Simulation summary

We ran PBEsol+DMFT on MgV2O4 (I41/amd) (remark: not the ground state) and found that its largest local d moment surviving at long times in the paramagnet is 1.919 Bohr magnetons and its maximum equal-time d-shell moment is 2.139 Bohr magnetons. We ran PBEsol on a neutral hafnium-on-zirconium antisite defect in Au2 Hf1 Zr1 (P4mm) (32-atom cell) and found that its mean density of states in a window of roughly ±0.4 eV centred on EF is 0.508 states/eV per atom. When gold substituting for silver (next to 10 Ag and 2 Ni) in Ag8 Ni1 (I4/mmm) (1 in 24) is calculated with WC (remark: doubtful: it includes the strain energy of another functional's geometry), the substitutional energy is -0.23 eV. When Al4 Ge1 Ru6 Si1 (C2/m) is calculated with r2SCAN+rVV10, the mean density of states in a window of roughly ±0.4 eV centred on EF is 0.541 states/eV per atom. When an aluminum orthoniobate(0 1 0) slab (C2/c) (5.0 Å film) is calculated with PBEsol, the surface energy per unit area is 1.67 J/m^2. When As1 Cu1 Na1 Rb1 (Ama2) is calculated with PBEsol, the calculated density is 3.940 g/cc, the average nearest-neighbor distance ⟨dNN⟩ is 2.798 Å, the unit-cell parameter a is 5.734 Å, the b-axis lattice constant is 7.430 Å, the unit cell dimension c is 9.771 Å and the average distance between Na and its 15 nearest neighbours is 3.581 Å. We ran HSE12 on a Cl1 Hf1 Se2 Tl1(1 0 0) slab (P2_1/m) (8.2 Å film) (remark: doubtful: it includes the strain energy of another functional's geometry) and found that its surface energy per unit area is 0.11 J/m^2. When Mo1 S1 Se1 Te2 W1 (Pm) is calculated with PET-OMat-S+D3(BJ) (machine-learned potential), the V/N is 22.0 Å³/atom. We ran r²SCAN on tungsten substituting for zirconium (site 1 of 2) in C5 Hf1 Zr4 (C2/m) (1 in 12) (remark: doubtful) and found that its substitutional energy is 1.96 eV. When a Cl2 Li1 Rb1(1 0 0) slab (Cmcm) (10.2 Å film) is calculated with HSEsol, the computed bandgap is 5.87 eV. We ran r²SCAN on the (010) surface of MgSiPAs (Cc) (16.5 Å film) and found that its surface energy per unit area is 0.82 J/m^2. When a Co1 Mo1 Ru4(11-20) slab (P-6m2) (4.0 Å film) is calculated with HSE06, the net magnetic moment μ is 0.77 μ_B/atom. When Ba1 Pt1 Ti1 (P4/nmm) is calculated with r²SCAN, the mean density of states in a window of roughly ±0.2 eV centred on EF is 1.209 states/eV per atom. When Ti4Ag2Al9Fe (Cm) (far pair) is calculated with HSE06, the mean density of states in a window of roughly ±0.4 eV centred on EF is 0.331 states/eV per atom, the spin polarisation of the electronic states near the Fermi level is 8.13 %, the net μ_spin per cell is 3.477 Bohr magnetons and the largest local spin magnetic moment μ_spin is 2.977 Bohr magnetons. We ran r²SCAN on Pb substituting for As (5-fold site) in La2Pd4As3Te (C222) (1 in 9) and found that its mean density of states in a window of roughly ±0.4 eV centred on EF is 0.431 states/eV per atom. When Be2 Ge1 P4 Si1 (I-4) is calculated with r²SCAN, the V/N is 17.1 Å³/atom. When Cd1 K2 Sn1 (Cmcm) is calculated with LDA, the computed HOMO-LUMO gap is 0.000 eV. When a Cu1 Mg2 Sc3(1 1 0) slab (P4/mmm) (6.9 Å film) is calculated with LDA, the work function Φ is 3.53 eV. We ran PBEsol+DMFT on a Ni4 Si1(1 1 0) slab (I4/m) (3.8 Å film) and found that its largest local d moment surviving at long times in the paramagnet is 0.221 Bohr magnetons, its maximum equal-time d-shell moment is 0.989 Bohr magnetons and its quasiparticle mass enhancement factor m*/mb is 1.901. We ran HSE06 on a neutral Au-on-Pt antisite in Sc3Pt2Au (P4/mmm) (24-atom cell, from the pure elements) (remark: doubtful: it includes the strain energy of another functional's geometry) and found that its defect formation energy is 1.09 eV. We ran r²SCAN on a neutral tantalum vacancy (site 2 of 3) in Cr5 N4 Ta3 (P4mm) (48-atom cell, from the pure elements) (remark: doubtful: the cells may be in different spin or electronic states, so their differences needn't come from the stated change) and found that its defect formation energy is 4.11 eV. We ran PBEsol on a Co3 Cr1(1 1 1) slab (Pm-3m) (8.0 Å film) (remark: doubtful) and found that its surface energy per unit area is 2.85 J/m^2. When Al3NiPt (P3m1) is calculated with PBEsol+DMFT, the largest local d moment surviving at long times in the paramagnet is 0.014 Bohr magnetons, the maximum equal-time d-shell moment is 0.946 Bohr magnetons and the quasiparticle mass enhancement factor m*/mb is 1.052. We ran r2SCAN+rVV10 on aluminum substituting for nickel in Co1 Hf1 Ni1 Si3 (R3m) (1 in 4) and found that its mean density of states in a window of roughly ±0.4 eV centred on EF is 0.382 states/eV per atom.